Computed values

## gas-phase ion-pair formation e⁻ + Hf(OMe)4 → Hf(OMe)3⁺ + OCH3⁻ + e⁻
PBE0-D3(BJ)//ωB97X-D3(BJ) results
remark: not checked against measurements
thermochemical threshold energy at 0 K: 9.47 eV

## surface reaction CH<sub>2</sub>CHC_ads → CHCHC_ads + H_ads on tetragonal MoSi<sub>2</sub>(110) terminated by both Mo and Si atoms
harmonic transition-state theory on r2SCAN+rVV10//rev-vdW-DF2 results
remark: the same calculation in rev-vdW-DF2 missed its lab check on barriers
log10 of the forward rate constant in s⁻¹ (200 °C): 3.9
log10 of the forward rate constant in s⁻¹ (300 °C): 5.5
log10 of the forward rate constant in s⁻¹ (400 °C): 6.6
log10 of the backward rate constant in s⁻¹ (300 °C, per site at unit coverages): 4.6

## bare copper(111), reaction MoO2Br2 → MoO2Br* + Br*, 0.88 nm² periodic slab, gas held at 10 Pa
transition-state theory on r2SCAN+rVV10 results
remark: this method missed its lab check on sticking probabilities; a structure isn't fully relaxed; an unconfirmed saddle; with estimated vibrations
log10 of the prefactor of the reaction from the adsorbed state in s⁻¹ (250 °C): 12.3
log10 of the rate constant of the reaction from the adsorbed state in s⁻¹ (250 °C): 12.6
log10 of the reverse rate constant in s⁻¹ (250 °C): 8.1
log10 of the forward rate per site in s⁻¹, ignoring the reverse reaction (250 °C): 4.1

## 3C-SiC [F-43m, No. 216], nickel substitutional on silicon, q = -1, 3 unpaired spins
DFT-PBEsol results
remark: its small supercell probably lowers the symmetry; from a small supercell, whose images affect the defect strongly
distance from Ni to C (the 4 nearest C): 1.96 Å
stretching force constant between Ni and C (the 4 nearest C): 6.4 eV/Å²